Within vdW-DF3-opt2, MgTaRu2 in No. 225 is found to have a volume of 15 Å3/atom.